First-principles data

At the Meep, on r2SCAN+U with the gap of HSE06 level, nickel palladium oxide (NiPd$_{4}$O$_{5}$) (P4$_{2}$/m) (gap: HSE06, wavelength: 450, period: 100, width: 30, height: 150) shows an ER of the wire-grid polarizer (WGP) at 450 nm of 16.3 dB and a transmittance of the wire-grid polariser at a wavelength of 450 nm of 81 %.